Calculated properties

crystal; space group; case; functional; remark; result
Na₂ScBiSe₂S₂; P2/m; +1.5% biaxial strain in the (001) plane; v2-sregTM; -; "optical absorption threshold at 10 per micron 2.464 eV; R at 589 nm 30.38 %; index of refraction n for 589 nm light 3.456; optical extinction coefficient at a wavelength of 589 nm 0.012; index of refraction n for 193 nm light 1.054; optical extinction coefficient at a wavelength of 193 nm 1.367"
BaLa2Nb2O9; I4/mmm; -; r²SCAN+D3(BJ); -; "optical absorption threshold at 10 per micron 3.518 eV; R at 589 nm 16.66 %; index of refraction n for 589 nm light 2.380; optical extinction coefficient at a wavelength of 589 nm 0.001; index of refraction n for 193 nm light 1.844; optical extinction coefficient at a wavelength of 193 nm 0.949"
CaHF; P4/nmm; -; DSH; -; "optical absorption threshold at 10 per micron 6.878 eV; R at 589 nm 5.065 %; index of refraction n for 589 nm light 1.581; optical extinction coefficient at a wavelength of 589 nm 0.000; index of refraction n for 193 nm light 1.921; optical extinction coefficient at a wavelength of 193 nm 0.030"
Na3Ag3Sb2; R-3m; -; GW (G0W0@r²SCAN); -; "optical absorption threshold at 10 per micron 1.274 eV; R at 589 nm 49.70 %; index of refraction n for 589 nm light 4.420; optical extinction coefficient at a wavelength of 589 nm 2.403; index of refraction n for 193 nm light 0.912; optical extinction coefficient at a wavelength of 193 nm 1.616"
SbN₉; R3̄; at 2 GPa; HSE06+D3; -; "optical absorption threshold at 10 per micron 4.677 eV; R at 589 nm 13.32 %; index of refraction n for 589 nm light 2.149; optical extinction coefficient at a wavelength of 589 nm 0.000; index of refraction n for 193 nm light 1.830; optical extinction coefficient at a wavelength of 193 nm 1.229"
ordered CuCNTe₀.₅Se₀.₅; P3m1; -; r²SCAN50; -; "optical absorption threshold at 10 per micron 5.900 eV; R at 589 nm 10.07 %; index of refraction n for 589 nm light 1.930; optical extinction coefficient at a wavelength of 589 nm 0.000; index of refraction n for 193 nm light 2.792; optical extinction coefficient at a wavelength of 193 nm 0.409"
CuBSSe; Cc; -; HSE; -; "optical absorption threshold at 10 per micron 3.850 eV; R at 589 nm 21.89 %; index of refraction n for 589 nm light 2.758; optical extinction coefficient at a wavelength of 589 nm 0.000; index of refraction n for 193 nm light 2.349; optical extinction coefficient at a wavelength of 193 nm 1.793"
KFeF₆ (potassium iron fluoride); R3̄; on the lattice of KOsF6; GGA-PBEsol; -; "optical absorption threshold at 10 per micron 2.206 eV; R at 589 nm 16.98 %; index of refraction n for 589 nm light 2.369; optical extinction coefficient at a wavelength of 589 nm 0.253; index of refraction n for 193 nm light 0.929; optical extinction coefficient at a wavelength of 193 nm 1.685"
BeMnS₂ (beryllium manganese sulfide); I4̄2d; at 3 GPa; GGA-PBEsol; -; "optical absorption threshold at 10 per micron 1.781 eV; R at 589 nm 35.66 %; index of refraction n for 589 nm light 3.463; optical extinction coefficient at a wavelength of 589 nm 1.270; index of refraction n for 193 nm light 2.156; optical extinction coefficient at a wavelength of 193 nm 1.148"
CaReF₆ (calcium rhenium fluoride); R3̄; -0.8% uniaxial strain along [0001]; B1WC; doubtful: the cell may not be fully relaxed; "optical absorption threshold at 10 per micron 7.609 eV; R at 589 nm 3.218 %; index of refraction n for 589 nm light 1.437; index of refraction n for 193 nm light 1.582; optical extinction coefficient at a wavelength of 193 nm 0.002"
SnCdSSe; P2/m; -; HLE17; -; "optical absorption threshold at 10 per micron 1.837 eV; R at 589 nm 43.56 %; index of refraction n for 589 nm light 4.574; index of refraction n for 193 nm light 0.950; optical extinction coefficient at a wavelength of 193 nm 1.632"
Sr₃MoO₆ (strontium molybdenum oxide); C2/m; -; GW (G0W0@r²SCAN); -; "optical absorption threshold at 10 per micron 4.473 eV; R at 589 nm 12.69 %; index of refraction n for 589 nm light 2.107; optical extinction coefficient at a wavelength of 589 nm 0.000; index of refraction n for 193 nm light 1.567; optical extinction coefficient at a wavelength of 193 nm 0.729"
In₆TeSe₂S₃; P3m1; -; SCAN+rVV10; -; "optical absorption threshold at 10 per micron 2.689 eV; R at 589 nm 26.24 %; index of refraction n for 589 nm light 3.091; optical extinction coefficient at a wavelength of 589 nm 0.157; index of refraction n for 193 nm light 1.515; optical extinction coefficient at a wavelength of 193 nm 1.805"
SrPdH₆ (strontium palladium hydride); R3̄m; -; HSE; -; "optical absorption threshold at 10 per micron 3.637 eV; R at 589 nm 15.27 %; index of refraction n for 589 nm light 2.283; optical extinction coefficient at a wavelength of 589 nm 0.000; index of refraction n for 193 nm light 1.644; optical extinction coefficient at a wavelength of 193 nm 1.178"
CaSiF6; R-3; -; sX-LDA; -; "optical absorption threshold at 10 per micron 11.27 eV; R at 589 nm 2.141 %; index of refraction n for 589 nm light 1.343; optical extinction coefficient at a wavelength of 589 nm 0.000; index of refraction n for 193 nm light 1.384; optical extinction coefficient at a wavelength of 193 nm 0.000"
Li₂SrGeSe₄; I4̄2m; at 2 GPa; r²SCAN; -; "optical absorption threshold at 10 per micron 3.261 eV; R at 589 nm 20.14 %; index of refraction n for 589 nm light 2.628; optical extinction coefficient at a wavelength of 589 nm 0.006; index of refraction n for 193 nm light 2.075; optical extinction coefficient at a wavelength of 193 nm 1.944"